First-principles data

compound; system; theory; remark; result
a-SiO2 surface at a coverage of 4.1 OH/nm²; "band of the torsion of OH bonded to Si (mixed with the motion of the slab's own bonds; skeletal bend at Si bonded to four O; one mode per cell) at the reacting site before the step O-H* + (O)2Hf(NEtMe)2* → (O)3Hf(NEtMe)* + HNEtMe (earlier: Hf(NEtMe)4 binds at O-H and loses NEtMe as HNEtMe, then the grafted group loses NEtMe as HNEtMe to another O-H), slab model with a cell area of 1.5 nm²"; PBEsol; "not checked against measurements; one small patch, and a learned potential made the glass; less sure, as it couples to atoms that were held; rough, from few k-points"; total in-plane IR intensity per cell (both components added) 180 km/mol
Si(100)-(2×1), with one H on each dimer atom; band of the umbrella of CH3 bonded to C (4 modes per cell) at the reacting site after the step Si-H* + Ir(acac)3 → Si-Ir(acac)2* + Hacac, 1.2 nm² cell; r2SCAN+rVV10; "not checked against measurements; the product may have lower forms"; infrared intensity I⊥ (per cell, field perpendicular to the surface plane) 1.2 km/mol
hydroxyl-covered monoclinic HfO2(001) with 7.6 bridged OH groups per nm²; band of the antisymmetric Hf-O stretch of OH bonded to two Hf (3 modes per cell) at the reacting site after the step O-H* + HfCl4 → O-HfCl3* + HCl, slab model with a cell area of 1.1 nm²; rev-vdW-DF2; "not checked against measurements; the product may have lower forms; less sure, as it couples to atoms that were held"; infrared intensity I⊥ (per cell, field perpendicular to the surface plane) 13 km/mol
a-InGaZnO4 surface at a coverage of 6.9 OH/nm²; band of the O-H stretch of hydrogen-bonded OH bonded to two Zn (one mode per cell) at the reacting site after the step O-H* + AlMe3 → O-AlMe2* + CH4, slab model with a cell area of 1.2 nm²; r2SCAN+rVV10; "not checked against measurements; one small patch, and a learned potential made the glass; the product may have lower forms"; infrared intensity I⊥ (per cell, field perpendicular to the surface plane) 25 km/mol
β-Si3N4(0001) (NH2: 6.0 nm⁻², NH: 6.0 nm⁻²); band of the N-H stretch of weakly hydrogen-bonded NH bonded to two Si (one mode per cell) at the reacting site after the step N-H* + SiCl4 → N-SiCl3* + HCl, slab model with a cell area of 1.5 nm²; PBEsol; "not checked against measurements; the product may have lower forms"; infrared intensity I⊥ (per cell, field perpendicular to the surface plane) 18 km/mol
bare Mo(110); "band of the antisymmetric deformation of CH3 bonded to three Mo (the higher in wavenumber of 2 such; one mode per cell) at the reacting site after the step NMe2* → NMe* + CH3* (earlier: NMe2 is adsorbed alone), 1.1 nm² cell"; r2SCAN+rVV10; "not checked against measurements; the product may have lower forms"; infrared intensity I⊥ (per cell, field perpendicular to the surface plane) 0.0 km/mol
bare α-Al2O3(0001); "band of the Al-O stretch of O bonded to three Al and Hf (mixed with the motion of the slab's own bonds; antisymmetric Al-O stretch of O bonded to two Al and Hf; one mode per cell) at the reacting site before the step HfCl3* → HfCl2* + Cl* (earlier: HfCl4 dissociates at its bond to Cl), 1.4 nm² cell"; rev-vdW-DF2; "not checked against measurements; other bonds also changed, which the equation doesn't show; less sure, as it couples to atoms that were held"; infrared intensity I⊥ (per cell, field perpendicular to the surface plane) 18 km/mol
clean Ru(0001); "band of the rock of CH2 bonded to C and Ru (mixed with the skeletal bend at CH bonded to two C, Pt and Ru; Ru-C stretch of CH bonded to two C, Pt and Ru; the lower in wavenumber of 2 such; one mode per cell) at the reacting site after the step Pt(MeCp)Me3 → C9H15Pt* + H* (Pt(MeCp)Me3 dissociates at a C-H bond of the ring's methyl), slab model with a cell area of 1.0 nm²"; rev-vdW-DF2; "not checked against measurements; the product may have lower forms"; infrared intensity I⊥ (per cell, field perpendicular to the surface plane) 0.0 km/mol